compound  case  method  remark  lower limit of log10 of the uptake rate on Ru(0001) over that on hydroxylated cristobalite (250 °C)  lower limit of log10 of the uptake rate on Ru(0001) over that on hydroxylated cristobalite (350 °C)  upper limit of log10 of the uptake rate on Ru(0001) over that on hydroxylated cristobalite (250 °C)  upper limit of log10 of the uptake rate on Ru(0001) over that on hydroxylated cristobalite (350 °C)
bare Ru(0001) versus α-cristobalite SiO2(101) with 4.9 single silanols per nm²  initial uptake of tricarbonyl(trimethylenemethane)ruthenium with no inhibitor, precursor supplied at 10 Pa  transition-state theory on rev-vdW-DF2//r2SCAN+rVV10 (no better than guessing on published processes)  this method missed its lab check on sticking probabilities; first steps on ideal surfaces, not a film's selectivity; the limits are for a further step that takes 1 s or no time; this approach missed its lab check on selectivity; uptake on Ru(0001) may be too high; uptake on hydroxylated cristobalite may be too low  11.5  10.4  14.1  14.3